Computed values

Q: What does HSE06 give for Au₂NiSn in No. 123?
A: The density of states N(E) averaged over approximately EF ± 0.2 eV is 0.342 states/eV per atom, the avg. Fermi velocity vF is 9.353 10⁵ m/s, the isotropic shear modulus μ (Hill approximation) is 18.26 GPa, the VRH Young's modulus is 52.44 GPa, the elastic stiffness coefficient c11 is 162.1 GPa and the elastic stiffness coefficient c12 is 150.7 GPa.

Task: estimate the HSE06 result for Ca2TaCo4Si3 in P-4m2.
Answer: density of states N(E) averaged over approximately EF ± 0.2 eV 0.464 states/eV per atom

Task: estimate the GAM result for D019 Fe₃Ga (+3% (0001) biaxial strain).
Answer: density of states N(E) averaged over approximately EF ± 0.2 eV 0.996 states/eV per atom, spin polarization near the Fermi level -67.97 % and maximum site-projected spin moment 2.777 μB
In the lab, unstrained Fe3Ga (Fm-3m) shows an ordered moment of 2.18 μB (for Fe, 298 K, site D).

Task: estimate the r²SCAN result for KHgH₃ in No. 221.
Answer: density of states N(E) averaged over approximately EF ± 0.2 eV 0.112 states/eV per atom

Task: estimate the PBEsol+SOC result for MgCeNi₂P₂ in No. 164.
Answer: density of states N(E) averaged over approximately EF ± 0.2 eV 0.807 states/eV per atom

Q: What does r²SCAN give for ordered Sr₀.₅Ca₀.₅NiO₂ in No. 139?
A: The density of states N(E) averaged over approximately EF ± 0.2 eV is 0.482 states/eV per atom, the spin polarization near the Fermi level is -56.64 % and the maximum site-projected spin moment is 0.754 μB.

Task: estimate the HSEsol result for LaCu in No. 194.
Answer: density of states N(E) averaged over approximately EF ± 0.2 eV 0.939 states/eV per atom

Task: estimate the PBEsol result for alpha-Ti₂O₃ (uniaxial [11̄00] strain of +3%, laterally clamped).
Answer: density of states N(E) averaged over approximately EF ± 0.2 eV 0.553 states/eV per atom, strain energy 9.162 meV/atom and longitudinal stress in uniaxial tension (+) or compression (−) 10.01 GPa

Task: estimate the HSE06 result for Fe₂PdAl₂B₂ in No. 65 (-2.4% (001) biaxial strain).
Answer: density of states N(E) averaged over approximately EF ± 0.2 eV 0.209 states/eV per atom, spin polarization near the Fermi level -12.29 % and maximum site-projected spin moment 1.997 μB

Task: estimate the PBEsol result for YSc₂Si₄ in No. 71.
Answer: density of states N(E) averaged over approximately EF ± 0.2 eV 0.327 states/eV per atom, isotropic shear modulus μ (Hill approximation) 67.91 GPa, VRH Young's modulus 167.8 GPa, polycrystalline Poisson's ratio ν (Hill average) 0.235, isotropic aggregate VP 7.137 km s⁻¹ and S-wave velocity of the polycrystalline material 4.199 km s⁻¹

Q: What does HSE06 give for Ti₆Ge₂Pt in No. 189?
A: The density of states N(E) averaged over approximately EF ± 0.2 eV is 0.623 states/eV per atom, the isotropic shear modulus μ (Hill approximation) is 72.67 GPa, the VRH Young's modulus is 188.0 GPa, the elastic stiffness coefficient c11 is 258.6 GPa, the elastic stiffness coefficient c12 is 104.4 GPa and the elastic stiffness coefficient c13 is 121.7 GPa.

Q: What does TM give for Mn2Rh3Sb in P-3m1?
A: The density of states N(E) averaged over approximately EF ± 0.2 eV is 0.461 states/eV per atom, the spin polarization near the Fermi level is 13.91 % and the maximum site-projected spin moment is 3.835 μB.

Task: estimate the HSE06 result for Ru₅Pt₄ in No. 139 (uniaxial [110] strain of +3%, laterally clamped).
Answer: density of states N(E) averaged over approximately EF ± 0.2 eV 0.588 states/eV per atom, strain energy 19.45 meV/atom and longitudinal stress in uniaxial tension (+) or compression (−) 14.31 GPa

Task: estimate the PBEsol result for PtS in Fm-3m.
Answer: density of states N(E) averaged over approximately EF ± 0.2 eV 0.470 states/eV per atom, avg. Fermi velocity vF 10.74 10⁵ m/s and ΔE (vs. P42/mmc phase) 411.6 meV/atom

Q: What does HSE06 give for LaRuSi₂ in No. 63 (in the unit cell of LaFeSi₂)?
A: The density of states N(E) averaged over approximately EF ± 0.2 eV is 0.374 states/eV per atom.

Q: What does HSE06 give for L10 NbIr (under uniaxial strain of +2% in the [001] direction)?
A: The density of states N(E) averaged over approximately EF ± 0.2 eV is 0.601 states/eV per atom, the avg. Fermi velocity vF is 8.699 10⁵ m/s and the longitudinal stress in uniaxial tension (+) or compression (−) is 7.665 GPa.

Task: estimate the LDA result for NbC in No. 187.
Answer: density of states N(E) averaged over approximately EF ± 0.2 eV 0.842 states/eV per atom and avg. Fermi velocity vF 3.561 10⁵ m/s

Q: What does PBEsol give for TaCo in No. 62?
A: The density of states N(E) averaged over approximately EF ± 0.2 eV is 0.658 states/eV per atom.

Q: What does PBEsol give for La₂AuAgSi₂ in No. 187?
A: The density of states N(E) averaged over approximately EF ± 0.2 eV is 0.559 states/eV per atom.

Task: estimate the AM05 result for MoSiC2 in P-4m2 (at 2.5 GPa).
Answer: density of states N(E) averaged over approximately EF ± 0.2 eV 0.663 states/eV per atom and avg. Fermi velocity vF 3.980 10⁵ m/s

Task: estimate the SOGGA result for GeSeTe in No. 71 (at p = 1.5 GPa).
Answer: density of states N(E) averaged over approximately EF ± 0.2 eV 0.260 states/eV per atom

Q: What does r²SCAN give for Ba₃Ga₂Ge₂ in No. 71 (+2.4% (001) biaxial strain, out-of-plane dimension fixed)?
A: The density of states N(E) averaged over approximately EF ± 0.2 eV is 0.315 states/eV per atom and the average in-plane stress (σxx + σyy)/2 (tensile > 0) is 2.031 GPa.

Q: What does LDA give for Co₄Pt₅Cd in No. 123 (in the unit cell of Co₄Pt₅Zn)?
A: The density of states N(E) averaged over approximately EF ± 0.2 eV is 1.042 states/eV per atom, the spin polarization near the Fermi level is -47.40 %, the maximum site-projected spin moment is 1.737 μB and the mL (most magnetic element) is 0.074 μB.

Task: estimate the PBEsol result for CsCl-type InTe.
Answer: density of states N(E) averaged over approximately EF ± 0.2 eV 0.659 states/eV per atom and avg. Fermi velocity vF 7.728 10⁵ m/s